Computed values

The band of the antisymmetric deformation of CH3 bonded to N (8 modes per cell) at the reacting site before the step N-Hf(NH2)(NMe2)2* + NH3 → N-Hf(NH2)2(NMe2)* + HNMe2 (earlier: Hf(NMe2)4 binds at N-H and loses NMe2 as HNMe2, then NH3 replaces the grafted group's NMe2 with NH2, releasing HNMe2) on β-Si3N4(0001) with 6.0 NH2 and 6.0 NH per nm² (1.5 nm² cell) was studied in GGA-PBEsol (remark: not checked against measurements; rough, from few k-points), where its sum of the two in-plane components of the infrared intensity per cell equals 46 km/mol.

Within GGA-PBEsol, the band of the rock of CH3 bonded to Si (the highest in wavenumber of 3 such; 3 modes per cell) at the reacting site before the step O-SiMe3* + Al2Me6 → O-Al2Me5* + SiMe4 (earlier: SiMe3(NMe2) binds at O-H and loses NMe2 as HNMe2) on SiO2(101) (α-cristobalite, 4.9 single silanols/nm²) (1.6 nm² cell) (remark: not checked against measurements) is found to have an IR band intensity per simulation cell (electric field along the surface normal) of 32 km/mol.

The band of the rock of CH3 bonded to Si (mixed with the antisymmetric Si-C stretch of CH3 bonded to Si; the lower in wavenumber of 2 such; 2 modes per cell) at the reacting site after the step Si-H* + SiMe3(NMe2) → Si-SiMe3* + HNMe2 on H-terminated Si(111) (one H per surface Si atom) (1.2 nm² cell) was studied in GGA-PBEsol (remark: not checked against measurements; the product may have lower forms), where its IR band intensity per simulation cell (electric field along the surface normal) equals 0.0 km/mol.